Q: What does r²SCAN + spin-orbit coupling give for MnTaTe4 (P-3m1)?
A: The MCA constant is -0.54 MJ/m³ and the magnetocrystalline energy is -0.56 meV per magnetic atom.

Task: estimate the r²SCAN+rVV10 result for Cs2OsI2Cl4 (I4/mmm).
Answer: Cs quadrupolar asymmetry parameter ηQ 0.44, maximum cesium nuclear quadrupole resonance (NQR) frequency 0.061 MHz, osmium electric field gradient (Vzz) 33.7 ×10²¹ V/m² and Os quadrupolar asymmetry parameter ηQ 0.17

Task: estimate the r²SCAN result for LaRhS3 (Pnma).
Answer: polaron mass for holes 1.4 mₑ

Task: estimate the DD-RSH-CAM result for a vacancy on the tin sublattice in Ca2Sn (Pnma) (remark: further charges may be stable).
Answer: trap level Et − Ev (2+/+) 0.07 eV, trap depth Ec − Et (2+/+) 0.26 eV, trap level Et − Ev (+/0) 0.29 eV and trap depth Ec − Et (+/0) 0.03 eV

Q: What does r²SCAN with HSE06 band edges give for an antimony atom occupying a germanium lattice site in Ag2GeO3 (P2_12_12_1)?
A: The trap level Et − Ev (+/0) is 1.23 eV and the trap depth Ec − Et (+/0) is 0.08 eV.

Task: estimate the r²SCAN result for TiHg2Cd (P4/mmm).
Answer: mercury electric field gradient (Vzz) 18.7 ×10²¹ V/m² and Hg quadrupolar asymmetry parameter ηQ 0.20

Task: estimate the r²SCAN+rVV10 result for Ir-193 Mossbauer data on Ti2IrS6 (C2/m).
Answer: Mössbauer quadrupole splitting of iridium 2.51 mm/s, iridium electric field gradient (Vzz) 16.2 ×10²¹ V/m² and Ir quadrupolar asymmetry parameter ηQ 0.07

Q: What does r²SCAN give for HoBi2O4Br (P4/mmm)?
A: The polaron mass for holes is 1.8 mₑ.

Q: What does r²SCAN give for TiSnO4 (Cm)?
A: The polaron mass for electrons is 2.7 mₑ.

Task: estimate the r²SCAN result for Y2FeSi4 (Amm2).
Answer: antiferromagnetic transition temperature 185 K, T_ord (mean field) 304 K, Weiss temperature 70 K, magnon bandwidth W 161 meV and max. magnon speed 39 km s⁻¹

Q: What does HSE06 + spin-orbit coupling give for hole-type charge carriers in Ge3TeSe2 (P3m1)?
A: The S at carrier concentration 1e+18 cm⁻³ and T = 900 K is -12 μV K⁻¹.

Task: estimate the r²SCAN result for La2Ni4AuSi3 (P-4m2).
Answer: abs(CQ) for Au 236 MHz and maximum gold nuclear quadrupole resonance (NQR) frequency 118 MHz

Task: estimate the r²SCAN result for 1L WSe2 covered by amorphous Sc0.9Ta0.1O1.37N0.15 (remark: a learned potential made the glass; this method failed its lab check).
Answer: mass density of the insulator 4.243 g/cm^3 and insulator ε∞ 4.448

Q: What does r²SCAN+rVV10 give for SrGeSe2 (Pmc2_1)?
A: The √⟨u_a²⟩ of Sr at 298 K is 0.093 angstrom, the √⟨u_b²⟩ of Sr at 298 K is 0.094 angstrom, the u_rms,∥c(Sr, 298 K) is 0.116 angstrom, the √⟨u_a²⟩ of Ge at 298 K is 0.115 angstrom, the √⟨u_b²⟩ of Ge at 298 K is 0.119 angstrom and the u_rms,∥c(Ge, 298 K) is 0.099 angstrom.

Q: What does r²SCAN + spin-orbit coupling give for Fe6NiP4 (P-6m2)?
A: The m_orb(Ni) for M ∥ [120] is 0.020 Bohr magnetons.

Q: What does r²SCAN with HSE06 band edges give for antisite barium on the platinum sublattice in Ba5Pt2O9 (P321) (2d (1/3, 2/3, z) with z = 0.9, growth limit where the defect's ΔHf is lowest)?
A: The charge-state -1 formation energy (EF at the VB maximum) is 4.77 eV and the charge-state -2 formation energy (EF at the VB maximum) is 5.93 eV.

Task: estimate the r²SCAN result for K2N2F (C2/m).
Answer: calculated minimum direct band gap 0.30 eV

Q: What does r²SCAN + spin-orbit coupling give for CrCoRu2 (P4/mmm)?
A: The orbital moment per Cr atom (M ∥ c) is 0.003 Bohr magnetons, the orbital moment per Ru atom (M ∥ c) is 0.048 Bohr magnetons and the orbital contribution to the Ru magnetic moment with spins oriented along the a axis is 0.042 Bohr magnetons.

Q: What does HSE06 + spin-orbit coupling give for hole-type charge carriers in CaMg5Bi4 (P-3m1)?
A: The S at carrier concentration 1e+20 cm⁻³ and T = 900 K is 32 μV K⁻¹.

Task: estimate the r²SCAN+rVV10 result for Ba2Zn2I (R-3m).
Answer: worst-axis resistivity scaling figure of merit ρ0 × λ 196 ×10⁻¹⁶ Ω m²

Q: What does r²SCAN give for AuVS2 (P63/mmc)?
A: The gold electric field gradient (Vzz) is -39.1 ×10²¹ V/m², the Au quadrupolar asymmetry parameter ηQ is 0.01, the abs(CQ) for Au is 518 MHz and the maximum gold nuclear quadrupole resonance (NQR) frequency is 259 MHz.

Q: What does r²SCAN give for Ca2AuSi3 (Fmmm)?
A: The gold electric field gradient (Vzz) is 38.0 ×10²¹ V/m², the Au quadrupolar asymmetry parameter ηQ is 0.03, the abs(CQ) for Au is 502 MHz and the maximum gold nuclear quadrupole resonance (NQR) frequency is 251 MHz.

Task: estimate the r²SCAN+rVV10 result for HAsTeO5 (P2_1/c).
Answer: single-axis rms displacement u_rms (H, 0 K) 0.127 angstrom, single-axis rms displacement u_rms (As, 0 K) 0.038 angstrom, single-axis rms displacement u_rms (Te, 0 K) 0.035 angstrom and single-axis rms displacement u_rms (O, 0 K) 0.064 angstrom

Task: estimate the r²SCAN with HSE06 band edges result for antisite hafnium on the zirconium sublattice in ordered Hf0.5Zr0.5O2 (Cmmm) (in the growth environment that most promotes this defect).
Answer: charge-state 0 formation energy (EF at the VB maximum) -0.07 eV

Task: estimate the r²SCAN+rVV10 with HSE06 band edges result for I4mm Pb2ZrTiO6(110) [perovskite (100)]/R-3m Cs2O(10-14) (remark: this method missed its lab check).
Answer: CBO (film relative to the substrate) 0.57 eV

Task: estimate the r²SCAN result for a chemically disordered alloy of Zn0.5Mn0.5S (F-43m).
Answer: net spin moment ms 0.00 μB/atom

Task: estimate the r²SCAN result for Au-197 Mossbauer data on Cu5AuGe2 (I4/mmm).
Answer: Mössbauer quadrupole splitting of gold -1.18 mm/s, gold electric field gradient (Vzz) -11.2 ×10²¹ V/m² and Au quadrupolar asymmetry parameter ηQ 0.00

Task: estimate the r²SCAN+rVV10 result for Li3NpCl8 (R-3m).
Answer: Np 6d orbital occupancy per atom 2.4, Np 5f orbital occupancy per atom 3.8, band center ε_5f − E_VBM of occupied Np states -1.45 eV, Cl 3p orbital occupancy per atom 5.4 and band center ε_3p − E_VBM of occupied Cl states -1.95 eV

Q: What does r²SCAN+rVV10 with HSE06 band edges give for a gadolinium atom occupying a germanium lattice site in ordered GeSe0.875S0.125 (P-1) (Wyckoff position 2i (0.33, 0.73, 0.63)) (remark: further charges may be stable; 4f levels left out)?
A: The trap level Et − Ev (+/0) is 1.40 eV.

Task: estimate the r²SCAN result for LaSn (Cmcm).
Answer: net magnetization 0.00 μB/atom

Q: What does r²SCAN give for a Hf2Cu/CdZnTe2(001) Schottky junction?
A: The interfacial energy per unit area (γ_int) is 0.10 J/m^2.

Task: estimate the r²SCAN + spin-orbit coupling result for LaCrFeC2 (I-4m2).
Answer: orbital moment per La atom (M ∥ c) -0.010 Bohr magnetons, orbital moment per Cr atom (M ∥ c) 0.014 Bohr magnetons and orbital contribution to the La magnetic moment with spins oriented along the a axis -0.009 Bohr magnetons